Nb9O (niobium oxide) (space group Im-3m), (211) surface
functional: r2SCAN
surface energy γ: 2.32 J/m^2

SrCaTiO4 (strontium calcium titanium oxide) (space group P4/nmm), (001) surface
functional: r2SCAN
surface energy γ: 0.77 J/m^2

PbCdBr4 (lead cadmium bromide) (space group P212121), (210) surface
functional: r2SCAN+rVV10
surface energy γ: 0.24 J/m^2

NbAl intermetallic (space group Cmmm), (010) surface
functional: r2SCAN
surface energy γ: 1.88 J/m^2

ThGe (thorium germanide) (space group P63/mmc), (10-10) surface
functional: r2SCAN
surface energy γ: 0.81 J/m^2

Cu2HgSiO4 (111) (space group Pmn21)
functional: r2SCAN
remark: perhaps lowered by a distortion
surface energy γ: 0.45 J/m^2

Ti4CuAu3 intermetallic (space group P4mm), (001) surface
functional: r2SCAN
surface energy γ: 1.48 J/m^2

Ca8As2S5 (110) (space group I4/mmm)
functional: r2SCAN
surface energy γ: 0.55 J/m^2

chalcopyrite beryllium silicon nitride (112) (space group I-42d)
functional: r2SCAN+rVV10
surface energy γ: 3.64 J/m^2

NiMo2O7 (nickel molybdenum oxide) (space group P-1), (010) surface
functional: r2SCAN+U+rVV10
surface energy γ: 0.64 J/m^2

Sc7GaN7 (scandium gallium nitride) (space group P4/mmm), (001) surface
functional: r2SCAN
surface energy γ: 0.36 J/m^2

scandium diboride (101) (space group I41/amd)
functional: r2SCAN
surface energy γ: 2.68 J/m^2

RuIr2Zn9 (space group P63/mmc), (10-11) surface
functional: r2SCAN
surface energy γ: 1.28 J/m^2

B82-Zr2Al (11-24) (space group P63/mmc)
functional: r2SCAN
surface energy γ: 1.90 J/m^2

AgCuIn2Te4 (silver copper indium telluride) (space group I-42m), (102) surface
functional: r2SCAN+rVV10
surface energy γ: 0.43 J/m^2

BiPaO4 (bismuth protactinium oxide) (space group I41/amd), (213) surface
functional: r2SCAN
surface energy γ: 0.73 J/m^2

La3CTe (103) (space group Pnma)
functional: PBEsol
surface energy γ: 0.67 J/m^2

Mg4Zn3O7 (magnesium zinc oxide) (space group C2/m), (401) surface
functional: r2SCAN
surface energy γ: 0.96 J/m^2

Ti2Ni4AlGe (titanium nickel aluminum germanide) (space group P4/mmm), (112) surface, no spin
functional: r2SCAN
surface energy γ: 1.83 J/m^2

MgTiPt2 intermetallic (space group I4/mmm), (112) surface
functional: r2SCAN
surface energy γ: 1.40 J/m^2

BaZnSi (barium zinc silicide) (space group P4/nmm), (001) surface
functional: r2SCAN
surface energy γ: 0.22 J/m^2

MgGa2GeN4 (230) (space group Pmn21)
functional: r2SCAN
surface energy γ: 1.84 J/m^2

NaBa2SrCdAsS3 (space group R3m), (10-17) surface
functional: r2SCAN
surface energy γ: 0.41 J/m^2

Nb5GaGe3 (niobium gallium germanide) (space group P63/mcm), (11-22) surface
functional: r2SCAN
surface energy γ: 1.76 J/m^2